Computed values

Crystal, Symmetry, Functional, Result
Pd2SnTe, P21/c, r2SCAN, resistivity times mean free path along worst axis 36.8 ×10⁻¹⁶ Ω m²
Ba8Au2O, No. 12, r²SCAN+rVV10, resistivity times mean free path along worst axis 84.8 ×10⁻¹⁶ Ω m²; spin polarisation of current -21 %
Sr2Ca3Ga4, No. 14, r2SCAN, resistivity times mean free path along worst axis 58.9 ×10⁻¹⁶ Ω m²
ZnTi6N4, No. 63, r2SCAN, resistivity times mean free path along worst axis 29.7 ×10⁻¹⁶ Ω m²
LaRhAs, No. 187, r2SCAN, resistivity times mean free path along worst axis 33.9 ×10⁻¹⁶ Ω m²
RaAgAmSe3, No. 63, r²SCAN+rVV10, resistivity times mean free path along worst axis 162 ×10⁻¹⁶ Ω m²; spin polarisation of current 100 %
SrZr4Te8, C2/m, r²SCAN+rVV10, resistivity times mean free path along worst axis 838 ×10⁻¹⁶ Ω m²
TiNbMo, Fmm2, r2SCAN, resistivity times mean free path along worst axis 8.83 ×10⁻¹⁶ Ω m²
La2NiC4, No. 72, r2SCAN, resistivity times mean free path along worst axis 41.8 ×10⁻¹⁶ Ω m²
Ir12In2Si7, P-6, r2SCAN, resistivity times mean free path along worst axis 49.4 ×10⁻¹⁶ Ω m²
ScAl8, I4/mmm, r2SCAN, resistivity times mean free path along worst axis 11.9 ×10⁻¹⁶ Ω m²
Fe5Rh4Pd, No. 123, r2SCAN, resistivity times mean free path along worst axis 16.4 ×10⁻¹⁶ Ω m²; spin polarisation of current 64 %
Sc3MoC4, No. 71, r2SCAN, resistivity times mean free path along worst axis 44.9 ×10⁻¹⁶ Ω m²
Ag2GaAl2, P-3m1, r2SCAN, resistivity times mean free path along worst axis 13.8 ×10⁻¹⁶ Ω m²
Y2CoSi, Amm2, r2SCAN, resistivity times mean free path along worst axis 50.1 ×10⁻¹⁶ Ω m²; spin polarisation of current -31 %
MgAg14Sb, No. 38, r2SCAN, resistivity times mean free path along worst axis 20.4 ×10⁻¹⁶ Ω m²